DFT results

When Mg6TeSO12 (R-3, no. 148) is calculated with SevenNet-l3i5 (machine-learned potential), the compression modulus is 138 GPa.